According to GGA-PBE, Hf-site Nb (site 2 of 2) in ordered Hf<sub>0.75</sub>Zr<sub>0.25</sub>C (R-3m) (on 1 of 12 sublattice sites) has a density of states within about 0.4 eV of the Fermi level of 0.162 states/eV per atom. According to optB88-vdW, Hg substituting for Sc in Li5ScN2Te (P4/mmm) (1 in 4) (remark: doubtful) has a density of states within about 0.4 eV of the Fermi level of 0.154 states/eV per atom. At the GGA-PBE level, Mo substituting for Ta in TaNbN (P3m1) (1 in 9) shows a density of states within about 0.4 eV of the Fermi level of 0.437 states/eV per atom. According to GFN1-xTB (tight binding), C1 Ge3 Si4 (P-43m) has a density of states within about 0.4 eV of the Fermi level of 0.169 states/eV per atom, a highest zone-centre vibration of the computed cell of 428.7 cm⁻¹ and an energy of mixing from SiC and SiGe in the F-43m structure of 138.4 meV/atom. According to GGA-PBEsol, a neutral Lu vacancy in LuCu5 (I-4m2) (under -2% of biaxial strain in the (001) plane, 24-atom cell) has a density of states within about 0.4 eV of the Fermi level of 0.434 states/eV per atom. According to GGA-PBEsol, Al1 As1 Ga1 N1 (P3m1) (remark: doubtful) has a density of states within about 0.4 eV of the Fermi level of 0.145 states/eV per atom. According to r²SCAN+rVV10, S8 Sn1 Ti1 W2 (C2/m) has a density of states within about 0.4 eV of the Fermi level of 0.395 states/eV per atom. According to GGA-PBEsol, Mo-site W (site 2 of 2) in Mo1 N2 Ta1 (P3m1) (on 1 of 8 sublattice sites) has a density of states within about 0.4 eV of the Fermi level of 0.313 states/eV per atom. According to GGA-PBEsol, rock salt SnAs (remark: doubtful) has a density of states within about 0.4 eV of the Fermi level of 0.356 states/eV per atom. At the GGA-PBE level, a neutral Ga vacancy (4-fold site) in Ga4C (R-3m) (30-atom cell) shows a density of states within about 0.4 eV of the Fermi level of 0.301 states/eV per atom. At the AM05 level, Si-site Ge (next to 2 Ni, 4 Pt and 5 Si) in Ni1 Pt1 Si2 (Pm) (doped with 16.7% germanium) shows a density of states within about 0.4 eV of the Fermi level of 0.302 states/eV per atom. At the r2SCAN meta-GGA level, a Bi substitutional in rhombohedral Sb (R-3m) (on 1 of 32 sublattice sites) shows a density of states within about 0.4 eV of the Fermi level of 0.176 states/eV per atom. According to optB88-vdW, a neutral W vacancy in WMoSi4 (Cmme) (36-atom cell) has a density of states within about 0.4 eV of the Fermi level of 0.139 states/eV per atom. At the r²SCAN+SOC level, F substituting for O (next to 1 Ti and 1 W) in TiWO5 (Pmn21) (5% F) shows a density of states within about 0.4 eV of the Fermi level of 0.091 states/eV per atom. At the optB88-vdW level, a neutral H interstitial in Au1 Pd1 (R-3m) (calculated in a cell of 32 atoms) shows a density of states within about 0.4 eV of the Fermi level of 0.550 states/eV per atom. At the GGA-PBE level, a neutral Co vacancy in Fe2CoAl (P4/mmm) (32-atom cell) shows a density of states within about 0.4 eV of the Fermi level of 0.853 states/eV per atom, a spin polarisation near the Fermi level of -52.95 %, a net spin moment of the cell of 46.19 μB and a largest spin moment on one atom of 2.441 μB. At the DFT-LDA level, S8 V1 W3 (Pmm2) shows a density of states within about 0.4 eV of the Fermi level of 0.234 states/eV per atom. According to r²SCAN+rVV10, neutral antisite W on the Se sublattice (next to 3 W) in S2 Se2 Ta1 W1 (P3m1) (calculated in a cell of 24 atoms) has a density of states within about 0.4 eV of the Fermi level of 0.456 states/eV per atom. At the r2SCAN meta-GGA level, a neutral C self-interstitial in C6 Y1 (P6<sub>3</sub>/mmc) (calculated in a cell of 42 atoms) shows a density of states within about 0.4 eV of the Fermi level of 0.188 states/eV per atom. At the GGA-PBE level, LiNbO3-type MnSnO<sub>3</sub> (remark: not the ground state) shows a density of states within about 0.4 eV of the Fermi level of 0.108 states/eV per atom, a spin polarisation near the Fermi level of 71.14 % and a largest spin moment on one atom of 4.425 μB. According to GGA-PBE, Pd substituting for Au in Li2AuGe (F-43m) (1 in 8) (remark: doubtful: the k-mesh, or the interpolation on it, may be too coarse) has a density of states within about 0.4 eV of the Fermi level of 0.264 states/eV per atom. According to SCAN, Ba1 Ga1 Mg14 (Amm2) has a density of states within about 0.4 eV of the Fermi level of 0.466 states/eV per atom. Experiment gives CrSb (P63/mmc) an ordered moment of 2.7 μB (hexagonal, for Cr, neutron diffraction). At the GGA-PBE level, NiAs-type CrSb shows a density of states within about 0.4 eV of the Fermi level of 0.566 states/eV per atom, a spin polarisation near the Fermi level of 36.70 % and a largest spin moment on one atom of 2.851 μB. According to optB88-vdW, Se-site S in 1T-PtSe<sub>2</sub> (P-3m1) (on 1 of 18 sublattice sites) has a density of states within about 0.4 eV of the Fermi level of 0.242 states/eV per atom.